Calculated properties

According to r²SCAN+rVV10, the reaction [C2F3O2]* + HfCl4 → Cl* + [C2F3O2]HfCl3* at a full inhibitor layer of CF3COOH (bound by CF3COOH → C2O2F3* + ½ H2; 6.3 per nm²) on Ru(0001) (clean surface) (lateral cell area: 1.57 nm²) (remark: not checked against measurements) has a reaction energy from the separated reactants to the adsorbed products of -0.80 eV.
At the rev-vdW-DF2//r²SCAN+rVV10 level, the reaction N-H* + HfI4 → N-HfI3* + HI on AlN(0001) with three NH2 and one NH3 per four surface Al atoms (lateral cell area: 1.00 nm²) (remark: not checked against measurements; the adsorbed by-product has given its proton to another atom; the polar slab has an unscreened field) shows a reaction energy from the separated reactants to the adsorbed products of -1.21 eV and a by-product desorption energy of 0.40 eV.
At the optB88-vdW//rev-vdW-DF2 level, the reaction cyclo[CH(SiH2)CHCHCHCH]* → (Cp)* + SiH2* on Co/Si-terminated CoSi(100) (remark: not checked against measurements) shows a reaction energy with each species adsorbed separately of 0.38 eV.
According to optB88-vdW//rev-vdW-DF2, the reaction Mo(NO)* → Mo* + NO* on Mo(321) (remark: this method puts whole depositions too far uphill; a ligand is bound by another atom than usual) has a reaction energy with each species adsorbed separately of 0.24 eV.
At the HSE06-D3(BJ)//r²SCAN+rVV10 level, the etch step (*Si)SiHF2 → *SiF + SiHF(g) (SiHF leaving) on Si(111) with one H on each top Si atom (lateral cell area of 1.15 nm²) (remark: r2SCAN+rVV10 missed its lab check on desorption) shows a ΔE_rxn including desorption of the products of 2.98 eV.
At the RPBE//rev-vdW-DF2 level, the reaction SiCl2* → SiCl* + Cl* on Si-terminated hexagonal MoSi2(10-11) (remark: not checked against measurements) shows a reaction energy with each species adsorbed separately of -0.35 eV.
According to RPBE//rev-vdW-DF2, the reaction C2* → 2 C* on Al/Sc-terminated Al3Sc(111) precovered with 13.8 Al per nm² (1.16 nm² cell) (remark: not checked against measurements) has a reaction energy with each species adsorbed separately of -0.98 eV.
According to r²SCAN+rVV10, the reaction MoOF4 → MoOF3* + F* on amorphous MoO3 with 4.1 OH/nm² (model of the native oxide on Mo) (lateral cell area: 1.46 nm²) (remark: not checked against measurements; one patch of a glass that a learned potential made) has a reaction energy from the separated reactants to the adsorbed products of -0.82 eV.
According to r²SCAN+rVV10, the reaction Ru(tmm)(CO)3 → Ru(tmm)(CO)2* + CO* (Ru(tmm)(CO)3 = tricarbonyl(trimethylenemethane)ruthenium) at a full inhibitor layer of ethanol (bound by EtOH → C2H5O* + ½ H2; 4.7 per nm²), less one molecule per cell, on Cu(111) (clean surface) (lateral cell area: 1.48 nm²) (remark: not checked against measurements; the inhibitors move aside, over an unknown barrier) has a reaction energy from the separated reactants to the adsorbed products of -0.63 eV.
According to PBE0-D3(BJ) on r²SCAN+rVV10 geometries, the reaction Ga-O + H2 → Ga-H + H-O of one molecule with one Ga-O bond in amorphous phase of InGaZnO4 (local environment of one typical 2.01 Å bond: 5 O around the attacked Ga, 2 Ga and 2 Zn around the departing O, with angles of 89°, 106° and 126° to the bond at the latter) (remark: the same calculation in r2SCAN+rVV10 missed its lab check on reaction energies; a learned potential made the glass; other bonds change too; the search is unsure in glasses with a metal; reducing the cations instead may be far more favourable) has a Δ_rE relative to the infinitely separated molecule and glass, negative if exoergic of 1.09 eV.
At the optB88-vdW//rev-vdW-DF2 level, splitting of chemisorbed AlBrI into adsorbed AlBr and an iodine adatom on Al-terminated Al3Ta(110) (remark: this method puts whole depositions too far uphill; the surface itself rearranges) shows a reaction energy with each species adsorbed separately of 0.37 eV.
According to HSE06-D3(BJ)//r²SCAN+rVV10, the reaction SiH3* + H* → SiH2* + H2(g) (elimination from an adsorbed fragment; the group's H leaves with the other site's H) at the two atoms of one dimer (Ge-SiH3 and Ge-H) on otherwise H-passivated Si(001)-2×1 surface (2.36 nm² slab cell) (remark: not checked against measurements; the path's product lies well above the lowest) has an overall reaction energy, products separated of 2.42 eV.
According to rev-vdW-DF2, SiI3N(CH3)2* → N(CH3)2* + SiI3* on the Si-terminated C49-TiSi2(021) surface (a < c < b) (remark: not checked against measurements; the surface itself rearranges; an adsorbate has partly split) has a reaction energy with each species adsorbed separately of -1.14 eV.
According to ωB97M-V//r²SCAN+rVV10, the reaction SiMe3(NHSiMe3) → hmds* + H* (by N-H scission, opening one of the surface's Si-N bonds; SiMe3(NHSiMe3) = hexamethyldisilazane) on amorphous Si3N4, surface groups: 4.3 NH2/nm² + 4.3 NH/nm² (lateral cell area: 1.16 nm²) (remark: not checked against measurements; its edge-sharing tetrahedra may be unusually reactive; one patch of a glass that a learned potential made; the slab has a lower form) has a ΔE_rxn (separated reactants → adsorbed products, surface annealed) of -0.23 eV.
At the rev-vdW-DF2//r²SCAN+rVV10 level, the reaction Ru(tmm)(CO)3 → Ru(tmm)(CO)2* + CO (Ru(tmm)(CO)3 = tricarbonyl(trimethylenemethane)ruthenium) at a full inhibitor layer of trimethoxy(propyl)silane (bound by Si(nPr)(OMe)3 + H* → SiC5H13O2* + CH4O; 1.8 per nm²), less one molecule per cell, on TiN(111) with a full monolayer of O at the next-layer N lattice sites and 1/3 ML H bonded to O (lateral cell area: 1.62 nm²) (remark: not checked against measurements; other bonds change too) shows a reaction energy from the separated reactants to the adsorbed products of 0.47 eV and an energy of the separated products relative to the separated reactants of 0.69 eV.
According to optB88-vdW//rev-vdW-DF2, *TaF5 + *SiCl3 → *TaF4 + *SiCl3F on Si-terminated TaSi2(10-12) (remark: this method puts whole depositions too far uphill) has a reaction energy with each species adsorbed separately of 0.09 eV.
At the optB88-vdW//rev-vdW-DF2 level, the reaction Pt(MeCp)* → Pt(cyclo[C(CH2)CHCHCHCH])* + H* on Si-terminated PtSi(011) (axes b < a < c) (remark: this method puts whole depositions too far uphill) shows a reaction energy with each species adsorbed separately of -0.83 eV.
At the rev-vdW-DF2 level, C–O bond scission in cyclo[CH(O)CHCHCHCH]* to give C5H5* and O* on W(110) (remark: not checked against measurements) shows a reaction energy with each species adsorbed separately of -1.51 eV.
According to optB88-vdW//rev-vdW-DF2, the surface reaction N2O_ads → N2_ads + O_ads on single-crystal Ni(111) (remark: not checked against measurements) has a reaction energy with each species adsorbed separately of -2.78 eV.
At the r²SCAN+rVV10//rev-vdW-DF2 level, splitting of chemisorbed RuF5 into adsorbed RuF4 and a fluorine adatom on Al-terminated RuAl(100) (remark: this method puts whole depositions too far uphill) shows a reaction energy with each species adsorbed separately of -1.80 eV.
At the optB88-vdW//rev-vdW-DF2 level, the reaction NiCp2* → Ni(cyclo[CCHCHCHCH])(Cp)* + H* on Ni/Si-terminated NiSi(111) (remark: this method puts whole depositions too far uphill) shows a reaction energy with each species adsorbed separately of -1.86 eV.
According to r²SCAN+rVV10//rev-vdW-DF2, the dissociation of adsorbed N2H4 into adsorbed NH2NH and H on Cl-precovered Rh(111) (6.0 Cl atoms per nm²) (simulation cell of 1.01 nm² in the surface plane) (remark: not checked against measurements; the slab's lower magnetic state isn't used) has a reaction energy with each species adsorbed separately of 0.26 eV.
At the r²SCAN+rVV10//rev-vdW-DF2 level, the reaction AlH2(N(CH3)2)* → AlH2* + N(CH3)2* on Al-terminated γ-TiAl(110) (remark: this method puts whole depositions too far uphill; the slab's lower magnetic state isn't used) shows a reaction energy with each species adsorbed separately of 0.39 eV.
According to RPBE//rev-vdW-DF2, Ir(C2H4)(acac)* → Ir(C2H4)* + acac* on Ir(111) (acac: acetylacetonate) (remark: this method puts whole depositions too far uphill) has a reaction energy with each species adsorbed separately of -0.22 eV.